Compound & Symmetry & System & Functional & Remark & Result \\
\hline
hydroxylated monoclinic ZrO₂ (-111) facet with 4.5 μ-OH groups per nm² & - & surface O atom (bonded to 3 Zr, and to Hf of the adsorbate; 0.6 Å below the adsorbate-free surface's top heavy atom) beside intact adsorbed HfBr4, coverage 0.75 per nm² & r²SCAN+rVV10 & a bond of the surface opens & minimum O–Zr bond length 2.24 angstrom; largest bond length d(O–Zr) 2.61 angstrom; r(O_surf–Hf_ads) 2.08 angstrom \\
CH₃N* dissociating to CH₂N* + H* on Al/Cu-terminated θ-CuAl₂(101) & - & - & RPBE//rev-vdW-DF2 & - & forward activation barrier from the adsorbed reactant 1.48 eV \\
β-Ga2O3 & C2/m & Mg on Ga's site next to Sn on Ga's site, in its lowest form at each charge & HSE06 & not checked against measurements & ΔE_f (q = 0) at a hydrostatic volume change ΔV/V_0 = -1.5% 149 meV; ΔE_f (q = 0) at a hydrostatic volume change ΔV/V_0 = +1.5% -148 meV; change in defect formation energy at -2% biaxial strain in the (001) plane for charge state 0 272 meV; change in defect formation energy at +2% biaxial strain in the (001) plane for charge state 0 -291 meV; ΔE^f (q = 0, σ ∥ [100], ε = -1%) 33 meV; ΔE^f (q = 0, σ ∥ [100], ε = +1%) -32 meV \\
gaseous Mo(iPrCp) & - & name: (isopropylcyclopentadienyl)molybdenum & binary-encounter-Bethe (BEB) theory on G0W0 levels//ωB97X-D3(BJ) & not checked against measurements & maximum total ionisation cross section by electron impact 29.0 Å²; energy of the electron-impact ionisation cross-section maximum 67 eV \\
amorphous indium gallium zinc oxide with an atomic ratio of In:Ga:Zn = 2:3:1 & - & O atom (bonded to 1 In and 2 Zn; 3.65 Å from the defect) at interstitial H (charge -1; as a hydroxyl; nearest metals Zn at 2.4 Å, Ga at 2.6 Å, In at 2.7 Å, In at 2.8 Å and Ga at 3.0 Å) & HSE06 on r²SCAN geometries & such values missed their lab check; a learned potential made the glass; it may ionize in a larger cell; metals trap two of the electrons, and in HSE06 such forms are almost never as stable as charge +1 & nuclear quadrupole coupling constant C_Q of ¹⁷O 4.00 MHz \\
a-Ga-Zn-O (cation ratio Ga:Zn = 2:1) & - & O atom (bonded to 3 Ga and 1 Zn; to 2 Ga and 1 Zn without the defect; 3.48 Å from the defect) at an O vacancy holding one H (charge -1; as H on metal; the missing O was bonded to 3 Ga; nearest metals Ga at 1.7 Å, Ga at 1.8 Å, Ga at 2.2 Å, Zn at 2.9 Å and Ga at 3.1 Å) & r2SCAN & not checked against measurements; a learned potential made the glass; metals trap two of the electrons; without the cell's charged background, about 0.2 eV higher per unit of positive charge; with the core hole its sign may differ & initial-state chemical shift of the O 1s binding energy from its mean in the defect-free film 0.34 eV; initial-state O 1s core-level binding energy shift relative to the same atom in the defect-free structure -0.11 eV \\
cleavage of the Zr–O bond of ZrF₃–OSi(OH)₃, a molecular model of zirconium silicate, by HF together with H₃O⁺ in water & - & 3 further explicit waters, etchant at 1 mol/L, its parts already together, a path on which the metal first binds the new group & ωB97M-V/SMD//B3LYP-D4 & this method missed its lab check; includes the metal's uptake of water; the metal may hold too few waters; forms with a further bridge, which can be much lower, were left out & electronic reaction energy from the separated reactants to the third intermediate, bond whole, new non-water group on the metal -147.9 kJ mol⁻¹; electronic energy of TS4 (Zr–O bond cleavage) relative to the separated reactants -132.7 kJ mol⁻¹; electronic energy ΔE of the product complex referenced to the free reactants -144.5 kJ mol⁻¹ \\
amorphous indium gallium zinc oxide with an atomic ratio of In:Ga:Zn = 4:1:1 & - & In atom (bonded to 5 O; 3.44 Å from the defect) at interstitial H (charge +1; as a hydroxyl; nearest metals In at 2.5 Å, In at 2.5 Å, In at 2.8 Å, In at 3.0 Å and In at 3.3 Å) & HSE06 on r²SCAN geometries & such values missed their lab check, which had only other elements; a learned potential made the glass & nuclear quadrupole interaction constant C_Q(¹¹⁵In) 250 MHz \\
rutile GeO2 & P42/mnm & Ir on Ge's site, charge +1, spin 1, about D2h symmetry, nucleus: O with 3 Ge at 1.88 to 1.90 Å, 3.92 Å from the atom with the most spin, mean of 8 alike & HSE06 & - & ¹⁷O hyperfine coupling (A_xx + A_yy + A_zz)/3 -0.89 MHz; A_dip(¹⁷O) (A∥ = A_iso + 2A_dip) -0.60 MHz; ¹⁷O quadrupole coupling constant 7.99 MHz; quadrupolar asymmetry parameter η_Q 0.13; site spin magnetisation (Voronoi-cell integration) 0.005 electrons; local p-channel spin population (PAW-sphere projection) 0.004 electrons \\
a-Ga-Zn-O (cation ratio Ga:Zn = 5:1) & - & O atom (bonded to 4 Ga at 1.87 to 2.23 Å), defect-free, quenched sample 8 & r2SCAN & such values missed their lab check; a learned potential made the glass & nuclear quadrupole coupling constant C_Q of ¹⁷O 4.35 MHz; η_Q 0.51 \\
isolated Mn adatom on Mo(211) & - & - & PBEsol & the same calculation in r2SCAN+rVV10 missed its lab check on metal adatoms & adatom binding energy relative to the free atom (negative = bound) -4.155 eV \\
OH-covered monoclinic HfO₂(-111) (2.3 terminal OH nm⁻², 2.3 bridging OH nm⁻²) & - & band of the bend of CH bonded to two C and Ru (mixed with the C-C stretch of CH bonded to two C and Ru; the 2nd highest in wavenumber of 4 such; 2 modes per cell) at the reacting site after the step O-H* + Ru(EtCp)(dmpd) → O-Ru(EtCp)* + Hdmpd (dmpd = 2,4-dimethylpentadienyl), 1.3 nm² cell & r²SCAN+rVV10 & the product may have lower forms & relative contribution of the named vibration to the band 47 % \\
elemental ruthenium & P6₃/mmc & random distribution of Mg on the Ru sublattice, 3.1 per 100 lattice sites & PBEsol & - & root-mean-square displacement of atoms from their ideal lattice positions 0.03 angstrom; max. principal strain vs. ideal crystal of equal volume, any cell, ±2 % points 0.2 % \\
Ag₃Sn & Pmmn & D0a structure, axes b < c < a, in tension along [100], other stresses relaxed & r2SCAN & - & lateral strain in the [010] direction at 10% elongation -2.4 %; lateral strain in the [010] direction at 12.5% elongation -2.7 % \\
HfZrO4 & Pc & C on O's site next to Sc on Hf's site, polar orthorhombic phase, Hf and Zr in alternate (001) planes, charge +1, at a 3-fold site of O, C1 symmetry & RPBE at r²SCAN's lattice & the structure may be metastable in r2SCAN; the ground state's spin is unsure & minimum C-O bond distance at the defect in the 96-site cell with one k-point 1.429 angstrom \\
a single Ag adatom on Cu(100) under 3% of biaxial tension & - & - & RPBE & the same calculation in r2SCAN+rVV10 missed its lab check on metal adatoms & adatom binding energy relative to the free atom (negative = bound) -1.937 eV \\